Formula, Symmetry, Case, Functional, Remark, Result
Cu3AgCd2Si2Te8, C2, -, DFT (PBEsol), -, atomic volume 28.2 Å3/atom
monoclinic Sr2AuBiO6, C2/m, -, hybrid DFT (HSE06), -, formation energy per atom -1.57 eV/atom
monoclinic SnGe3Se3Te, Pm, -, HSE06@PBE, -, calculated lowest direct bandgap 1.038 eV
tetragonal Pt2NiSn, P4/mmm, -, RPA@PBEsol, doubtful: it includes the strain energy of another functional's geometry, formation energy per atom -0.41 eV/atom
rhombohedral Hf4Mo, R-3m, -, DFT (r2SCAN), -, atomic volume 20.6 Å3/atom
monoclinic ZnN6, C2, under biaxial strain of -1% in the (001) plane, mBJ, -, calculated lowest direct bandgap 4.822 eV
CdMnOS, P4/nmm, -, DFT (PBEsol), not the ground state, atomic volume 16.5 Å3/atom
orthorhombic Cs3TaO2S2, Imm2, -, hybrid DFT (HSE06), -, calculated lowest direct bandgap 4.096 eV
Pb5HgS6, C2/m, +1.6% biaxial strain in the (001) plane, PET-MAD-S 1.6 (machine-learned potential), -, E_strained − E_unstrained 3.047 meV/atom; half-trace of the in-plane stress tensor (compression negative) 1.153 GPa
orthorhombic Y7Ni2TeSe, Imm2, -, r2SCAN+rVV10, -, mean density of states in a window of roughly ±0.4 eV centred on E_F 0.830 states/eV per atom
hexagonal LaPt5, P6/mmm, -, DFT (PBEsol), -, formation energy per atom -0.74 eV/atom
cubic NbRu2Zn, Fm-3m, -, r2SCAN-L, -, formation energy per atom -0.29 eV/atom
monoclinic AlVSe4, P2/m, -, r2SCAN+D3(BJ), -, calculated band gap 0.00 eV
tetragonal In2GaAl2Sb5, I-4m2, -, optB88-vdW, -, atomic volume 33.0 Å3/atom
AgCuHgGeSe4, Ama2, -, DFT (r2SCAN), -, atomic volume 25.1 Å3/atom
tetragonal SrZnBiF, P4/nmm, under biaxial strain of +0.5% in the (001) plane, SevenNet-l3i5 (machine-learned potential), -, E_strained − E_unstrained 0.247 meV/atom; half-trace of the in-plane stress tensor (compression negative) 0.326 GPa